[r2SCAN] MnRhP (Pnma): mean Bader charge (Mn) = 0.95 e, mean Bader charge (Rh) = -0.39 e, mean Bader charge (P) = -0.56 e
[r2SCAN+rVV10] orthorhombic BaSbI (Cmcm): nearest neighbours (Sb–Sb) = 3.17 Å, nearest neighbours (Ba–I) = 3.49 Å
[r2SCAN+rVV10] PtS2Cl8 (P21/c): hole mass (at 2° from a) = 1.6 m_e, hole mass (along b) = 3.5 m_e, hole mass (at 2° from the normal to the ab plane) = 23 m_e
[r2SCAN+U] trigonal CaCdCoF6 (P-31c): mean Bader basin volume (Ca) = 11.8 Å³, mean Bader basin volume (Cd) = 14.7 Å³, mean Bader basin volume (Co) = 9.3 Å³, mean Bader basin volume (F) = 14.8 Å³